Q: What does r2SCAN give for NaMn$_2$SbTe in I4$_1$md?
A: The density is 4.60 g/cm³ and the cohesive energy is 3.03 eV/atom.

Task: estimate the r2SCAN result for K$_2$Ag$_4$O$_3$ in Imma.
Answer: density 4.93 g/cm³, energy above competing phases 51 meV/atom and cohesive energy 3.01 eV/atom

Task: estimate the r2SCAN+rVV10 result for defect chalcopyrite HgAl$_2$Se$_4$ in I$\bar{4}$.
Answer: density 5.30 g/cm³, energy above competing phases -33 meV/atom and cohesive energy 3.53 eV/atom
In the lab, HgAl2Se4 (spinel, Fd-3m) shows a density of 6.06 g/cm³ (metastable high-pressure phase, X-ray density).

Task: estimate the r2SCAN result for K$_4$Na$_4$O(O$_2$)$_3$ in P$\bar{6}$m2.
Answer: density 2.55 g/cm³, energy above competing phases 37 meV/atom and cohesive energy 3.02 eV/atom

Task: estimate the PBE result for GaTeI in Pnnm.
Answer: density 3.97 g/cm³, energy above competing phases -25 meV/atom and cohesive energy 2.55 eV/atom
When GaTeI (phase not stated) is measured, the density is 4.75 g/cm³.

Task: estimate the r2SCAN result for LaZn$_5$ in P6/mmm.
Answer: density 7.22 g/cm³, energy above competing phases 0 meV/atom and states at Fermi level 0.35 per eV per atom

Q: What does r2SCAN+U give for cubic perovskite CsMnCl$_3$?
A: The density is 3.61 g/cm³ and the energy above competing phases is 12 meV/atom.
As measured, CsMnCl3 (CsMnCl3 I (rhombohedral, 9-layer), R-3m) has a density of 3.48 g/cm³ (immersion).

Q: What does r2SCAN give for AgPdF4 in C2/m?
A: The density is 5.44 g/cm³ and the cohesive energy is 3.15 eV/atom.

Task: estimate the r2SCAN result for Tc2NCl5 in Cmcm.
Answer: density 3.64 g/cm³, energy above competing phases -9 meV/atom, cohesive energy 3.78 eV/atom and states at Fermi level 0.45 per eV per atom

Task: estimate the r2SCAN+rVV10 result for Ba$_3$Zr$_2$O$_5$(O$_2$)$_2$ in Immm.
Answer: density 6.02 g/cm³ and cohesive energy 6.18 eV/atom

Q: What does r2SCAN+U give for Li$_5$Fe$_2$O$_7$ in P$\bar{1}$?
A: The density is 3.67 g/cm³ and the energy above competing phases is 3 meV/atom.

Task: estimate the r2SCAN result for NiPd in R$\bar{3}$m.
Answer: density 10.48 g/cm³, cohesive energy 4.30 eV/atom and states at Fermi level 0.91 per eV per atom

Task: estimate the r2SCAN+rVV10 result for Cs$_2$HgO$_2$ in I4/mmm.
Answer: density 6.04 g/cm³, energy above competing phases -221 meV/atom and cohesive energy 2.80 eV/atom

Task: estimate the PBE result for ErAuO in R$\bar{3}$m.
Answer: density 11.50 g/cm³ and energy above competing phases 113 meV/atom

Task: estimate the r2SCAN result for K$_6$MgSi$_8$ in R$\bar{3}$.
Answer: density 1.67 g/cm³, energy above competing phases 32 meV/atom and cohesive energy 3.05 eV/atom

Q: What does r2SCAN+rVV10 give for Bi2Sn5Te4Se4 in P-3m1?
A: The density is 6.75 g/cm³, the energy above competing phases is 29 meV/atom and the cohesive energy is 3.24 eV/atom.